Simulation summary

Calculations on a recoiling Mg atom in MgO (Fm-3m) (bonded to 6 O, 184-atom cell at 0 K, kicked along [-1 -0.88 -0.23], 42° from pointing at a bonded neighbour, on a line that passes 0.6 Å from the Mg atom 2.9 Å ahead, one trajectory after a recoil of 74 eV) with RPBE on r2SCAN geometries (remark: not checked against measurements) yield a trajectory maximum of E_pot − E_pot(perfect crystal) of 47.66 eV.